Calculated properties

[LAK on r2SCAN geometries] amorphous InGaZnO4 (cooled at 270 K/ps), O atom (bonded to 1 In and 2 Ga; 3.87 Å from the defect) at an O vacancy holding one H (charge +1; as H on metal; the missing O was bonded to 1 In and 2 Ga; nearest metals Ga at 1.8 Å, Ga at 2.0 Å, In at 2.5 Å, In at 3.2 Å and Zn at 3.2 Å) (remark: such values missed their lab check; a learned potential made the glass; includes a lasting rearrangement of the glass): ¹⁷O quadrupole coupling constant (C_Q) = 5.99 MHz